Relaxed structures from a DFT study of these cases:
- C on Si's site with added H near the interface of HfO2 on Si(001)
- C on Si's site near the interface of HfO2 on Si(001)

They can include metastable forms and reference structures, such as a clean host or a free molecule. Learned potentials proposed many of the starting structures, and made any amorphous part.

A periodic cell (CH5Hf39O90Si103, net moment 1 μB), relaxed in r2SCAN:
238
Lattice="10.8885 0 0 0 10.8885 0 -0.3885 -0.5417 31.6355" pbc="T T T"
O 1.294 9.307 0.157
O 1.171 4.115 0.273
Si 7.618 8.36 0.378
Si 0.145 10.458 0.396
Si 5.339 10.691 0.416
Si 2.396 3.051 0.531
Si 10.855 5.164 0.648
Si 7.421 3.151 0.737
Si 5.809 4.949 0.72
Si 2.367 8.188 0.686
Si 1.222 1.288 1.672
Si 9.304 9.455 1.688
Si 6.507 1.309 1.843
Si 9.283 4.002 1.917
Si 3.955 4.077 1.929
Si 6.674 6.77 1.892
Si 3.905 9.476 1.868
Si 1.12 6.716 1.975
Si 7.984 -0.051 3.109
Si 10.703 2.573 3.137
Si 2.526 -0.015 3.173
Si 5.255 8.096 3.222
Si 10.6 8.122 3.2
Si 5.188 2.624 3.291
Si 2.563 5.407 3.276
Si 8.026 5.441 3.293
Si 9.326 1.275 4.535
Si 1.162 3.981 4.533
Si 1.13 9.492 4.521
Si 6.635 9.483 4.529
Si 3.84 1.278 4.639
Si 6.603 4.032 4.576
Si 3.888 6.772 4.622
Si 9.355 6.774 4.658
Si 5.256 -0.086 5.93
Si 10.663 -0.069 5.921
Si 7.978 2.655 5.91
Si 10.729 5.363 5.932
Si 2.489 8.13 5.919
Si 2.482 2.656 5.966
Si 5.24 5.381 5.956
Si 7.953 8.135 5.95
Si 1.105 1.296 7.306
Si 6.606 1.296 7.288
Si 3.867 4.017 7.315
Si 9.34 4.018 7.279
Si 1.174 6.738 7.31
Si 6.602 6.759 7.3
Si 3.877 9.444 7.289
Si 9.318 9.474 7.319
Si 2.499 -0.075 8.608
Si 7.986 5.395 8.622
Si 7.95 -0.058 8.678
Si 5.241 2.65 8.659
Si 10.654 2.665 8.687
Si 2.523 5.379 8.693
Si 5.218 8.072 8.676
Si 10.676 8.092 8.661
Si 3.835 1.268 9.98
Si 6.627 4.05 9.979
Si 9.326 6.725 10.034
Si 1.169 9.46 9.995
Si 6.572 9.452 10.025
Si 9.273 1.326 10.059
Si 1.149 4.014 10.052
Si 3.903 6.694 10.083
Si 10.698 -0.04 11.331
Si 5.168 -0.083 11.357
Si 2.514 2.62 11.384
Si 7.893 2.711 11.418
Si 5.27 5.285 11.44
Si 10.684 5.375 11.424
Si 2.523 8.097 11.367
Si 7.913 8.055 11.372
Si 9.289 9.499 12.599
Si 6.321 1.459 12.688
Si 1.244 6.704 12.743
Si 1.143 1.289 12.769
Si 4.011 3.765 12.797
Si 9.315 4.028 12.812
Si 6.583 6.694 12.813
Si 3.839 9.445 12.774
Si 7.868 0.086 13.79
C 5.07 2.46 13.815
Si 10.713 8.179 13.958
Si 2.705 5.292 14.09
Si 5.197 8.072 14.141
Si 2.552 -0.003 14.154
Si -0.144 2.709 14.164
Si 8.015 5.413 14.219
H 5.742 3.117 14.41
Si 4.092 1.477 15.243
Si 6.659 9.584 15.162
Si 9.197 1.311 15.263
Si 9.479 6.815 15.41
Si 1.154 9.454 15.432
Si 1.294 4.082 15.524
Si 3.924 6.682 15.621
Si 6.948 4.329 16.014
Si 10.32 -0.273 16.528
Si 8.095 8.357 16.454
Si 5.516 0.097 16.634
Si 1.995 7.614 16.63
Si 0.335 5.882 16.698
Si 7.746 2.296 16.839
Si 2.983 2.975 16.789
Si 5.148 5.269 17.186
O 9.181 9.502 17.192
O 6.604 1.172 17.291
O 6.952 7.694 17.367
O 4.062 4.022 17.57
O 4.836 10.087 17.84
O 10.589 0.46 17.982
H 2.203 8.006 18.043
O 2.406 2.18 18.102
H 8.523 2.63 18.052
O -0.005 5.455 18.219
O 5.645 5.844 18.641
Hf 5.992 8.024 19.11
Hf 9.265 10.254 19.286
Hf 1.036 1.437 19.391
O 7.761 8.998 19.421
O 1.685 10.329 19.5
O 3.915 7.956 19.576
Hf 3.692 10.069 19.63
O 10.615 2.876 19.747
O 8.589 6.18 19.848
O 8.113 0.91 19.875
O 4.368 1.117 19.971
O 6.03 3.068 20.02
Hf 10.136 4.889 19.956
Hf 4.009 3.216 20.223
O 10.161 8.769 20.277
O 2.535 4.602 20.456
Hf 6.869 4.987 20.483
O 5.521 9.757 20.543
O 10.526 0.413 20.747
O 8.542 3.799 20.658
Hf 6.283 0.903 20.771
O 6.555 7.171 20.805
O 2.121 2.03 21.008
O 4.856 5.092 21.103
Hf 3.353 6.653 21.126
Hf 8.444 7.893 21.183
Hf 9.244 2.029 21.365
Hf 0.891 9.616 21.447
O 0.386 5.309 21.522
O 1.547 7.677 21.572
O 2.964 10.117 21.59
O 7.631 9.925 21.888
O 7.341 1.958 22.18
O 4.09 2.9 22.244
Hf 1.69 3.835 22.253
O 4.428 7.713 22.319
O 9.169 6.361 22.41
O -0.192 2.852 22.537
O 6.943 4.944 22.52
O 5.275 0.467 22.631
Hf 3.233 0.885 22.713
Hf 5.733 9.127 22.75
O 10.186 8.755 22.813
O 3.051 5.465 22.924
Hf 0.19 6.791 22.99
O 1.092 -0.23 23.248
Hf 5.04 4.558 23.237
O 7.46 7.995 23.262
O 9.261 0.795 23.38
O 2.067 2.28 23.644
Hf 8.647 9.788 23.72
Hf 7.873 6.038 24.022
Hf 0.243 1.507 24.071
Hf 6.81 1.516 24.092
O 0.884 5.066 24.051
O 1.656 7.756 24.336
O 6.008 3.27 24.422
O 6.706 10.385 24.436
O 3.332 -0.234 24.467
O 5.76 6.024 24.51
O 5.009 8.613 24.741
O 9.961 6.684 24.833
Hf 2.636 6.02 24.945
O 3.69 4.27 25.084
O 8.575 4.444 25.217
Hf 1.684 9.605 25.253
O 0.285 2.886 25.529
O 5.148 1.355 25.587
O 8.891 9.636 25.704
O 0.755 0.428 25.781
O 8.024 1.536 25.758
Hf 10.547 4.826 25.763
O 7.682 7.061 25.853
Hf 4.808 10.294 25.884
Hf 5.705 7.279 26.099
Hf 4.414 3.019 26.398
O 1.44 5.686 26.547
O 3.688 6.861 26.48
Hf 9.443 7.79 26.572
O 0.376 8.738 26.722
Hf 7.828 3.305 26.846
O 3.077 9.516 26.771
O 5.968 4.205 26.902
O 6.249 9.212 27.049
Hf 8.037 -0.124 27.312
O 2.541 2.712 27.334
Hf 0.508 1.847 27.35
O 9.807 3.401 27.351
O 9.925 6.011 27.511
O 4.526 0.333 27.936
O 9.847 0.517 27.857
O 7.121 1.708 28.014
Hf 2.378 6.691 28.123
O 6.144 6.742 28.111
O 8.928 8.919 28.213
O 1.461 0.241 28.544
O 7.856 4.332 28.743
O 3.712 5.298 28.665
Hf -0.044 9.741 28.688
O 4.762 2.959 28.767
Hf 3.145 9.952 28.801
Hf 5.889 4.899 28.888
Hf 10.129 4.642 29.017
O 1.661 8.484 28.997
O 0.565 2.993 29.083
O 6.957 -0.441 29.194
Hf 2.542 3.632 29.152
O 1.239 5.385 29.183
O 4.376 8.427 29.212
Hf 6.363 8.486 29.179
Hf 5.665 1.174 29.278
O 7.473 7.34 30.486
O 10.22 10.247 30.513
O 4.424 -0.049 30.629
O 2.784 2.432 30.738
O 5.356 4.849 30.799
H 7.24 2.269 30.891
O 9.781 5.116 30.91
H 2.632 6.967 31.167
O 6.069 8.999 31.568

A periodic cell (CH5Hf39O90Si103, net moment 1 μB), relaxed in r2SCAN:
238
Lattice="10.8885 0 0 0 10.8885 0 -0.3885 -0.5417 31.6355" pbc="T T T"
O 1.328 9.339 0.163
O 1.192 4.146 0.289
Si 7.637 8.387 0.392
Si 0.162 10.473 0.401
Si 5.364 10.72 0.435
Si 2.407 3.072 0.553
Si 5.831 4.97 0.725
Si 10.866 5.187 0.655
Si 2.392 8.214 0.701
Si 7.443 3.173 0.751
Si 1.233 1.309 1.686
Si 9.327 9.477 1.708
Si 6.53 1.339 1.869
Si 9.3 4.026 1.935
Si 3.978 4.103 1.942
Si 6.693 6.793 1.901
Si 3.927 9.504 1.885
Si 1.135 6.744 1.984
Si 8.011 -0.021 3.129
Si 2.547 0.012 3.19
Si 10.721 2.599 3.155
Si 5.278 8.122 3.236
Si 10.625 8.15 3.224
Si 5.214 2.659 3.317
Si 2.584 5.437 3.287
Si 8.047 5.47 3.309
Si 1.185 4.008 4.544
Si 1.155 9.523 4.548
Si 6.66 9.51 4.541
Si 9.352 1.304 4.561
Si 6.629 4.07 4.607
Si 3.908 6.804 4.64
Si 3.862 1.308 4.657
Si 9.377 6.8 4.679
Si 5.283 -0.059 5.945
Si 8.009 2.69 5.938
Si 2.518 8.163 5.949
Si 10.692 -0.035 5.953
Si 2.503 2.686 5.982
Si 5.264 5.426 5.985
Si 10.758 5.389 5.952
Si 7.978 8.169 5.968
Si 1.137 1.331 7.341
Si 6.633 1.323 7.302
Si 9.381 4.045 7.311
Si 3.885 4.052 7.326
Si 1.2 6.768 7.335
Si 6.622 6.816 7.332
Si 3.903 9.485 7.32
Si 9.339 9.506 7.341
Si 8.015 5.44 8.628
Si 2.536 -0.032 8.653
Si 7.978 -0.021 8.703
Si 5.25 2.673 8.658
Si 10.698 2.696 8.736
Si 2.557 5.409 8.723
Si 5.25 8.136 8.73
Si 10.699 8.124 8.682
Si 6.663 4.056 9.939
Si 3.871 1.318 10.036
Si 1.201 9.483 10.016
Si 9.312 1.338 10.092
Si 1.205 4.046 10.106
Si 3.93 6.735 10.106
Si 9.345 6.764 10.056
Si 6.591 9.543 10.089
Si 10.74 -0.024 11.361
Si 7.917 2.747 11.418
Si 10.712 5.413 11.435
Si 2.553 8.13 11.399
Si 7.934 8.115 11.388
Si 5.209 0.032 11.468
Si 2.583 2.668 11.474
Si 5.379 5.25 11.539
H 6.426 4.28 12.342
Si 9.31 9.533 12.63
Si 1.163 1.325 12.801
Si 6.366 1.618 12.834
Si 9.316 4.076 12.794
Si 1.246 6.744 12.763
Si 6.606 6.788 12.844
Si 3.849 9.502 12.803
Si 4.064 3.83 12.946
Si 7.897 0.137 13.821
Si 10.666 8.147 13.997
C 5.214 2.681 14.093
Si 2.685 5.349 14.132
Si 2.566 0.037 14.191
Si -0.164 2.742 14.16
Si 7.9 5.336 14.206
Si 5.179 8.112 14.168
Si 6.67 9.608 15.155
Si 9.222 1.336 15.314
Si 4.129 1.518 15.335
Si 6.332 3.812 15.354
Si 9.411 6.725 15.441
Si 1.137 9.455 15.445
Si 1.268 4.092 15.525
Si 3.904 6.72 15.669
Si 8.094 8.349 16.432
Si 10.314 -0.281 16.552
Si 5.53 0.055 16.684
Si 7.586 2.318 16.694
Si 0.318 5.878 16.722
Si 1.962 7.629 16.669
Si 2.902 2.945 16.816
Si 5.094 5.119 17.062
O 9.175 9.48 17.192
O 6.641 1.104 17.346
O 6.926 7.696 17.318
O 3.941 4.005 17.622
H 8.175 3.094 17.819
O 4.872 10 17.87
O 10.561 0.43 18.017
O 2.326 2.133 18.109
H 2.123 8.036 18.083
O 0.01 5.432 18.244
O 5.804 5.643 18.444
Hf 5.964 8.019 19.037
Hf 9.228 10.23 19.299
Hf 0.997 1.391 19.421
O 7.714 8.984 19.397
O 3.906 7.89 19.541
O 1.654 10.28 19.525
Hf 3.664 10.022 19.651
O 10.589 2.843 19.757
O 8.594 6.149 19.834
O 8.094 0.905 19.86
O 4.323 1.073 19.937
O 5.989 2.996 20.022
Hf 10.131 4.857 19.966
Hf 3.959 3.18 20.197
O 10.107 8.739 20.303
Hf 6.839 4.941 20.39
O 2.484 4.56 20.46
O 8.513 3.772 20.634
O 5.49 9.722 20.551
Hf 6.255 0.896 20.747
O 6.516 7.1 20.692
O 10.491 0.378 20.768
O 2.097 1.989 21.023
O 4.823 5.059 21.011
Hf 3.337 6.62 21.112
Hf 8.383 7.835 21.148
Hf 9.218 2.009 21.361
O 0.362 5.283 21.541
Hf 0.864 9.583 21.461
O 1.53 7.649 21.565
O 2.955 10.076 21.605
O 7.606 9.909 21.873
O 7.321 1.936 22.163
O 4.055 2.89 22.228
Hf 1.675 3.812 22.266
O 4.436 7.673 22.291
O 9.152 6.356 22.405
O -0.216 2.827 22.54
O 6.908 4.963 22.458
O 5.251 0.465 22.614
Hf 3.207 0.869 22.713
Hf 5.695 9.127 22.739
O 3.052 5.441 22.914
O 10.195 8.746 22.851
Hf 0.174 6.773 22.993
O 1.086 -0.24 23.246
Hf 5.038 4.536 23.198
O 7.412 7.964 23.213
O 9.229 0.77 23.387
O 2.046 2.258 23.655
Hf 8.623 9.757 23.698
Hf 7.843 6.011 23.997
Hf 0.217 1.483 24.074
Hf 6.8 1.497 24.076
O 0.88 5.045 24.051
O 1.656 7.732 24.335
O 6.024 3.263 24.369
O 6.671 10.363 24.425
O 3.321 -0.251 24.466
O 5.735 5.997 24.499
O 4.977 8.59 24.735
O 9.948 6.66 24.829
Hf 2.635 5.989 24.937
O 3.678 4.234 25.081
O 8.556 4.428 25.201
Hf 1.673 9.584 25.248
O 0.261 2.864 25.529
O 5.133 1.355 25.571
O 8.868 9.621 25.689
O 0.744 0.408 25.783
O 8.004 1.52 25.752
Hf 10.526 4.808 25.758
O 7.662 7.054 25.82
Hf 4.805 10.285 25.871
Hf 5.686 7.261 26.087
Hf 4.379 2.994 26.413
O 1.424 5.659 26.536
O 3.673 6.832 26.482
Hf 9.423 7.778 26.556
O 0.36 8.717 26.716
Hf 7.804 3.293 26.834
O 3.072 9.495 26.766
O 5.942 4.185 26.891
O 6.238 9.202 27.036
Hf 8.022 -0.131 27.299
O 2.512 2.697 27.347
O 9.783 3.386 27.347
Hf 0.488 1.83 27.352
O 9.903 5.997 27.502
O 4.51 0.334 27.925
O 9.833 0.496 27.856
O 7.11 1.704 28.008
Hf 2.34 6.664 28.108
O 6.13 6.734 28.105
O 8.909 8.9 28.204
O 1.446 0.222 28.544
O 7.834 4.328 28.734
O 3.683 5.289 28.678
Hf -0.058 9.723 28.686
O 4.741 2.952 28.77
Hf 3.138 9.933 28.783
Hf 5.863 4.89 28.879
Hf 10.092 4.628 29.015
O 1.657 8.463 28.985
O 0.533 2.977 29.09
O 6.951 -0.443 29.179
Hf 2.508 3.623 29.164
O 1.206 5.369 29.177
O 4.402 8.46 29.245
Hf 6.381 8.481 29.172
Hf 5.65 1.166 29.272
O 7.49 7.364 30.5
O 10.22 10.234 30.515
O 4.452 -0.014 30.653
O 2.778 2.438 30.752
O 5.373 4.858 30.8
H 7.262 2.281 30.907
O 9.779 5.112 30.914
H 2.656 6.987 31.185
O 6.096 9.031 31.595

A periodic cell (CH5Hf39O90Si103, charge +1), relaxed in r2SCAN:
238
Lattice="10.8885 0 0 0 10.8885 0 -0.3885 -0.5417 31.6355" pbc="T T T"
O 1.312 9.349 0.164
O 1.175 4.151 0.292
Si 7.626 8.394 0.4
Si 0.148 10.487 0.398
Si 5.347 10.719 0.43
Si 2.397 3.084 0.553
Si 7.425 3.186 0.75
Si 5.815 4.983 0.725
Si 10.854 5.198 0.652
Si 2.375 8.224 0.7
Si 1.217 1.323 1.682
Si 9.312 9.494 1.705
Si 6.506 1.352 1.86
Si 9.282 4.042 1.93
Si 3.96 4.122 1.942
Si 6.673 6.807 1.904
Si 3.907 9.515 1.884
Si 1.116 6.757 1.983
Si 7.991 -0.003 3.119
Si 10.704 2.616 3.147
Si 2.527 0.028 3.185
Si 5.258 8.138 3.235
Si 10.606 8.166 3.219
Si 5.192 2.675 3.31
Si 2.565 5.455 3.285
Si 8.027 5.484 3.305
Si 1.162 4.029 4.538
Si 1.135 9.54 4.54
Si 6.636 9.535 4.533
Si 3.836 1.329 4.65
Si 9.33 1.323 4.551
Si 6.607 4.087 4.599
Si 3.886 6.823 4.636
Si 9.351 6.82 4.671
Si 5.258 -0.033 5.935
Si 10.67 -0.016 5.941
Si 7.986 2.706 5.926
Si 10.731 5.41 5.941
Si 2.496 8.183 5.94
Si 2.478 2.709 5.976
Si 5.241 5.444 5.977
Si 7.952 8.194 5.955
Si 1.111 1.352 7.331
Si 6.604 1.35 7.294
Si 3.862 4.073 7.321
Si 9.351 4.065 7.297
Si 1.172 6.788 7.318
Si 6.598 6.842 7.318
Si 3.884 9.508 7.307
Si 9.315 9.526 7.327
Si 2.514 -0.011 8.636
Si 7.991 5.467 8.607
Si 7.947 -0.001 8.685
Si 5.236 2.705 8.661
Si 10.667 2.718 8.725
Si 2.522 5.434 8.701
Si 10.674 8.147 8.664
Si 5.221 8.161 8.717
Si 6.598 4.149 9.944
Si 3.845 1.345 10.022
Si 9.326 6.778 10.032
Si 1.161 9.522 9.993
Si 9.257 1.371 10.077
Si 1.178 4.066 10.086
Si 3.882 6.77 10.087
Si 6.581 9.554 10.08
Si 10.708 0.017 11.348
Si 7.892 2.843 11.368
Si 5.255 5.372 11.43
Si 10.691 5.429 11.422
Si 7.91 8.102 11.376
Si 2.501 8.164 11.379
Si 5.163 0.014 11.453
Si 2.56 2.696 11.458
Si 9.393 9.434 12.589
Si 6.178 1.798 12.671
Si 1.157 1.336 12.786
Si 9.307 4.094 12.798
Si 1.249 6.735 12.753
Si 6.583 6.74 12.804
Si 3.816 9.492 12.803
Si 4.05 3.905 12.887
H 7.532 1.085 13.152
Si 8.114 -0.109 13.99
C 5.201 2.744 14.05
Si 10.701 8.107 14.019
Si -0.164 2.749 14.142
Si 2.676 5.364 14.13
Si 5.154 8.068 14.134
Si 2.552 0.048 14.183
Si 7.891 5.343 14.204
Si 6.562 9.612 15.155
Si 4.092 1.581 15.287
Si 6.327 3.842 15.343
Si 9.266 1.358 15.365
Si 1.243 4.117 15.511
Si 9.369 6.75 15.455
Si 1.139 9.46 15.455
Si 3.889 6.724 15.677
Si 8.047 8.384 16.44
Si 5.45 0.134 16.646
Si 10.326 10.6 16.584
Si 7.562 2.328 16.679
Si 0.287 5.89 16.728
Si 1.948 7.633 16.683
Si 2.872 2.971 16.804
Si 5.081 5.131 17.071
O 9.147 9.494 17.18
O 6.61 1.121 17.313
O 6.847 7.757 17.296
O 3.924 4.017 17.601
H 8.158 3.107 17.796
O 4.716 10.113 17.782
O 10.573 0.396 18.047
O 2.299 2.11 18.058
H 2.12 8.023 18.099
O 0.015 5.407 18.239
O 5.809 5.645 18.444
Hf 5.99 7.957 19.106
Hf 9.242 10.203 19.326
Hf 1.024 1.377 19.434
O 7.764 8.909 19.398
O 3.929 7.87 19.535
O 1.67 10.265 19.521
Hf 3.681 10.011 19.627
O 10.602 2.816 19.751
O 8.608 6.111 19.833
O 8.105 0.879 19.858
O 4.338 1.064 19.954
O 6.02 2.977 20.022
Hf 10.149 4.828 19.978
Hf 3.994 3.167 20.244
O 10.148 8.709 20.302
Hf 6.876 4.904 20.435
O 2.515 4.546 20.472
O 5.534 9.699 20.477
Hf 6.268 0.875 20.75
O 8.544 3.741 20.665
O 6.554 7.057 20.745
O 10.51 0.354 20.777
O 2.122 1.984 21.025
O 4.854 5.035 21.035
Hf 3.351 6.599 21.125
Hf 8.434 7.814 21.175
Hf 9.239 1.973 21.383
O 0.387 5.262 21.543
Hf 0.893 9.559 21.463
O 1.556 7.624 21.571
O 2.975 10.056 21.593
O 7.643 9.863 21.859
O 7.334 1.902 22.175
O 4.095 2.856 22.253
Hf 1.691 3.794 22.282
O 4.456 7.668 22.285
O 9.175 6.314 22.41
O -0.193 2.807 22.543
O 6.937 4.912 22.488
O 5.269 0.407 22.602
Hf 3.227 0.829 22.722
O 10.207 8.711 22.838
Hf 5.729 9.097 22.756
O 3.076 5.426 22.922
Hf 0.197 6.748 23.003
O 1.107 -0.265 23.247
Hf 5.058 4.515 23.227
O 7.45 7.942 23.233
O 9.258 0.749 23.381
O 2.069 2.233 23.655
Hf 8.65 9.739 23.707
Hf 7.872 5.987 24.014
Hf 0.243 1.462 24.083
Hf 6.821 1.477 24.096
O 0.903 5.022 24.056
O 1.671 7.712 24.337
O 6.034 3.24 24.407
O 6.71 10.343 24.416
O 3.34 -0.281 24.468
O 5.762 5.982 24.505
O 5.014 8.575 24.733
O 9.97 6.64 24.834
Hf 2.655 5.977 24.949
O 3.699 4.221 25.084
O 8.582 4.405 25.21
Hf 1.688 9.56 25.262
O 0.287 2.846 25.534
O 5.153 1.321 25.571
O 8.897 9.602 25.693
O 0.765 0.388 25.787
O 8.032 1.502 25.754
Hf 10.552 4.788 25.768
O 7.688 7.029 25.835
Hf 4.814 10.26 25.885
Hf 5.714 7.243 26.096
Hf 4.412 2.977 26.407
O 1.447 5.649 26.544
O 3.697 6.826 26.482
Hf 9.448 7.758 26.568
O 0.385 8.696 26.726
Hf 7.829 3.279 26.846
O 3.087 9.48 26.776
O 5.965 4.173 26.899
O 6.258 9.184 27.038
Hf 8.046 -0.15 27.305
O 2.543 2.682 27.343
Hf 0.514 1.816 27.359
O 9.808 3.371 27.353
O 9.928 5.979 27.508
O 4.528 0.316 27.928
O 9.854 0.483 27.855
O 7.125 1.683 28.004
Hf 2.369 6.662 28.118
O 6.155 6.719 28.111
O 8.932 8.887 28.209
O 1.464 0.212 28.551
O 7.855 4.309 28.74
O 3.709 5.279 28.67
Hf -0.041 9.713 28.698
O 4.764 2.938 28.779
Hf 3.153 9.927 28.803
Hf 5.886 4.876 28.886
Hf 10.124 4.616 29.021
O 1.671 8.458 29.001
O 0.563 2.968 29.089
O 6.966 -0.46 29.184
Hf 2.538 3.615 29.158
O 1.235 5.362 29.183
O 4.403 8.43 29.235
Hf 6.384 8.467 29.175
Hf 5.669 1.152 29.272
O 7.488 7.364 30.513
O 10.214 10.249 30.513
O 4.435 -0.034 30.637
O 2.784 2.447 30.764
O 5.369 4.867 30.801
H 7.249 2.295 30.907
O 9.78 5.125 30.907
H 2.644 6.994 31.189
O 6.082 9.032 31.6

A periodic cell (CH5Hf39O90Si103, charge +1), relaxed in r2SCAN:
238
Lattice="10.8885 0 0 0 10.8885 0 -0.3885 -0.5417 31.6355" pbc="T T T"
O 1.31 9.338 0.166
O 1.176 4.145 0.296
Si 7.627 8.39 0.396
Si 0.149 10.478 0.398
Si 5.351 10.719 0.431
Si 2.396 3.076 0.551
Si 7.428 3.176 0.749
Si 5.816 4.971 0.722
Si 10.853 5.191 0.653
Si 2.376 8.214 0.697
Si 1.219 1.313 1.68
Si 9.314 9.485 1.707
Si 6.512 1.342 1.865
Si 9.284 4.032 1.931
Si 3.963 4.108 1.942
Si 6.675 6.795 1.897
Si 3.911 9.506 1.879
Si 1.119 6.748 1.983
Si 7.994 -0.015 3.124
Si 10.705 2.603 3.146
Si 2.53 0.015 3.182
Si 5.259 8.123 3.228
Si 10.61 8.156 3.219
Si 5.197 2.663 3.312
Si 2.566 5.442 3.285
Si 8.027 5.475 3.303
Si 1.163 4.014 4.538
Si 1.138 9.531 4.54
Si 6.641 9.511 4.53
Si 3.842 1.311 4.648
Si 9.335 1.312 4.555
Si 6.612 4.074 4.6
Si 3.889 6.811 4.634
Si 9.353 6.808 4.668
Si 5.261 -0.062 5.927
Si 10.674 -0.027 5.944
Si 7.991 2.697 5.932
Si 10.726 5.396 5.936
Si 2.499 8.172 5.94
Si 2.482 2.69 5.971
Si 5.245 5.43 5.975
Si 7.959 8.177 5.961
Si 1.117 1.338 7.333
Si 6.615 1.313 7.279
Si 3.867 4.054 7.312
Si 9.355 4.06 7.309
Si 1.163 6.779 7.308
Si 6.604 6.819 7.322
Si 3.887 9.493 7.313
Si 9.32 9.515 7.333
Si 2.516 -0.025 8.642
Si 5.227 2.648 8.629
Si 7.986 5.45 8.635
Si 7.959 -0.013 8.696
Si 10.677 2.709 8.725
Si 2.506 5.411 8.678
Si 5.242 8.147 8.716
Si 10.677 8.135 8.672
Si 6.635 4.025 9.919
Si 3.851 1.319 10.028
Si 3.855 6.766 10.05
Si 1.173 9.502 10.005
Si 9.283 1.365 10.083
Si 1.183 4.058 10.095
Si 9.334 6.771 10.056
Si 6.573 9.554 10.091
Si 5.077 5.136 11.253
Si 10.739 0.022 11.351
Si 7.903 2.763 11.431
Si 10.706 5.43 11.434
Si 2.517 8.154 11.395
Si 7.99 8.188 11.386
Si 5.201 0.049 11.464
Si 2.571 2.684 11.461
H 6.229 6.022 11.895
Si 9.346 9.586 12.651
Si 1.162 1.347 12.804
Si 6.37 1.621 12.833
Si 9.318 4.091 12.793
Si 1.238 6.758 12.766
Si 3.84 9.514 12.784
Si 4.062 3.836 12.952
Si 6.802 6.971 13.04
Si 7.899 0.155 13.834
Si 10.677 8.166 14.014
C 5.236 2.71 14.072
Si 2.687 5.369 14.131
Si 2.568 0.049 14.186
Si -0.169 2.755 14.165
Si 5.136 8.132 14.195
Si 7.948 5.319 14.274
Si 6.673 9.615 15.156
Si 9.223 1.352 15.33
Si 4.136 1.54 15.315
Si 6.33 3.822 15.371
Si 1.275 4.102 15.518
Si 9.434 6.751 15.482
Si 1.145 9.473 15.461
Si 3.898 6.718 15.688
Si 8.083 8.358 16.457
Si 10.313 -0.27 16.566
Si 5.514 0.074 16.673
Si 7.586 2.325 16.71
Si 0.342 5.882 16.744
Si 1.968 7.647 16.685
Si 2.9 2.943 16.808
Si 5.09 5.122 17.079
O 9.169 9.491 17.188
O 6.635 1.109 17.336
O 6.891 7.711 17.308
O 3.935 4.005 17.606
H 8.162 3.106 17.837
O 4.817 10.036 17.83
O 10.561 0.43 18.026
O 2.309 2.105 18.066
H 2.15 8.046 18.096
O 0.037 5.419 18.253
O 5.803 5.642 18.452
Hf 5.978 7.997 19.077
Hf 9.24 10.225 19.316
Hf 1.014 1.389 19.431
O 7.742 8.955 19.391
O 3.921 7.882 19.541
O 1.664 10.276 19.519
Hf 3.675 10.022 19.646
O 10.599 2.835 19.755
O 8.606 6.133 19.829
O 8.104 0.899 19.86
O 4.34 1.071 19.937
O 6.013 2.99 20.026
Hf 10.144 4.846 19.983
Hf 3.987 3.176 20.24
O 10.132 8.728 20.3
Hf 6.864 4.925 20.422
O 2.508 4.554 20.47
O 5.515 9.71 20.519
O 8.535 3.762 20.662
O 6.541 7.084 20.718
O 10.505 0.37 20.771
Hf 6.268 0.884 20.752
O 2.119 1.989 21.023
O 4.845 5.049 21.033
Hf 3.348 6.611 21.124
Hf 8.414 7.83 21.163
Hf 9.233 1.993 21.379
O 0.382 5.276 21.546
Hf 0.881 9.573 21.463
O 1.547 7.64 21.57
O 2.968 10.069 21.597
O 7.632 9.889 21.862
O 7.329 1.92 22.173
O 4.084 2.871 22.251
Hf 1.687 3.806 22.28
O 4.45 7.673 22.291
O 9.169 6.339 22.403
O -0.199 2.82 22.543
O 6.929 4.94 22.479
O 5.261 0.434 22.609
Hf 3.218 0.847 22.727
Hf 5.717 9.114 22.749
O 10.205 8.732 22.843
O 3.068 5.436 22.921
Hf 0.19 6.765 23.001
O 1.102 -0.247 23.244
Hf 5.054 4.529 23.222
O 7.438 7.957 23.222
O 9.251 0.762 23.381
O 2.061 2.249 23.658
Hf 8.641 9.752 23.705
Hf 7.864 6.005 24.008
Hf 0.234 1.475 24.081
Hf 6.81 1.489 24.09
O 0.894 5.036 24.056
O 1.665 7.724 24.338
O 6.036 3.256 24.398
O 6.697 10.355 24.419
O 3.33 -0.267 24.471
O 5.754 5.994 24.504
O 5 8.586 24.735
O 9.961 6.653 24.831
Hf 2.647 5.985 24.947
O 3.693 4.231 25.085
O 8.572 4.42 25.206
Hf 1.682 9.572 25.261
O 0.277 2.857 25.534
O 5.142 1.339 25.568
O 8.889 9.615 25.692
O 0.755 0.399 25.786
O 8.022 1.513 25.752
Hf 10.541 4.8 25.764
O 7.677 7.046 25.829
Hf 4.811 10.274 25.881
Hf 5.702 7.255 26.093
Hf 4.397 2.986 26.412
O 1.437 5.656 26.543
O 3.686 6.833 26.484
Hf 9.437 7.77 26.565
O 0.376 8.707 26.727
Hf 7.817 3.289 26.838
O 3.081 9.489 26.774
O 5.953 4.183 26.898
O 6.251 9.196 27.038
Hf 8.037 -0.138 27.302
O 2.529 2.692 27.346
Hf 0.502 1.825 27.358
O 9.796 3.38 27.35
O 9.917 5.989 27.505
O 4.52 0.327 27.926
O 9.845 0.491 27.857
O 7.116 1.696 28.003
Hf 2.354 6.666 28.114
O 6.145 6.729 28.108
O 8.92 8.895 28.208
O 1.456 0.219 28.55
O 7.845 4.32 28.737
O 3.696 5.288 28.674
Hf -0.048 9.719 28.693
O 4.752 2.947 28.775
Hf 3.147 9.932 28.796
Hf 5.876 4.885 28.882
Hf 10.108 4.623 29.017
O 1.667 8.464 28.999
O 0.549 2.975 29.091
O 6.96 -0.448 29.184
Hf 2.525 3.622 29.16
O 1.221 5.368 29.183
O 4.407 8.45 29.243
Hf 6.387 8.477 29.171
Hf 5.661 1.161 29.27
O 7.488 7.364 30.508
O 10.212 10.242 30.515
O 4.441 -0.022 30.646
O 2.779 2.445 30.759
O 5.364 4.859 30.801
H 7.257 2.284 30.908
O 9.775 5.119 30.911
H 2.643 6.985 31.185
O 6.087 9.033 31.603
